r2SCAN+rVV10 gives CdGeAsP (I2₁2₁2₁, orthorhombic) a bulk modulus K of 70 GPa.

r2SCAN predicts that AgSn2Sb3 (P-3m1) has a bulk modulus K of 63 GPa.

r2SCAN gives Zr3BeN (Cmcm) a bulk modulus K of 140 GPa.

r2SCAN+rVV10 gives MnV₃Ta₂ (R3̄m, rhombohedral) a bulk modulus K of 233 GPa.

r2SCAN predicts that Zr3GaC (Pm-3m) has a bulk modulus K of 143 GPa.

r2SCAN gives YTlSe₄ (P4/nbm, tetragonal) a bulk modulus K of 43 GPa.

r2SCAN gives Ga₂MoTi₃ (Cmmm, orthorhombic) a bulk modulus K of 149 GPa.

r2SCAN+rVV10 predicts that BaIn4Te7 (Pmn21) has a bulk modulus K of 18 GPa.